Compound & Symmetry & Method & Remark & Energy relative to the P-62c phase [meV/atom] \\
\hline
GaMg2 & Pnma, no. 62 & DFT (LDA) & doubtful: it includes the strain energy of another functional's geometry & 5.22 \\